Cr2Mo (P6_3/mmc, #194), neutral Cr antisite on the Mo site (Cr_Mo), supercell of 36 atoms, under chromium-rich conditions by MACE-MPA-0 (machine-learned potential) => formation energy 0.76 eV
CoAuO2 (R-3m, #166), neutral Au antisite on the Co site (Au_Co), 28-atom cell, chemical potentials of the pure elements by BLYP (remark: doubtful: it includes the strain energy of another functional's geometry) => formation energy 6.28 eV
Cu6Y2Ca (P6/mmm, #191), neutral native Cu interstitial (Cu_i), 27-atom cell, chemical potentials of the pure elements by DFT (PBEsol) => formation energy 0.58 eV
Nb2Ge (I4/mcm, #140), neutral N in an interstitial position (N_i), supercell of 24 atoms, under niobium-rich conditions by optB88-vdW (remark: doubtful: it includes the strain energy of another functional's geometry) => formation energy -1.10 eV
V7Ni (Im-3m), neutral V vacancy (next to 2 Ni and 6 V), 32-atom cell, Ni-rich by hybrid DFT (HSE06) (remark: doubtful: it includes the strain energy of another functional's geometry) => formation energy 2.76 eV
In6Pt (P4/mmm, #123), neutral Pt-site vacancy (V_Pt), supercell of 28 atoms, under platinum-rich conditions by r2SCAN+SOC => formation energy 1.45 eV
K3CrO8 (I-42m), neutral O interstitial, 24-atom cell, from the pure elements by hybrid DFT (HSE06) (remark: doubtful: it includes the strain energy of another functional's geometry) => formation energy 1.59 eV
NiAg8 (I4/mmm), neutral H interstitial, 27-atom cell, from the pure elements by rMS-RPBEl (remark: doubtful: it includes the strain energy of another functional's geometry) => formation energy 0.34 eV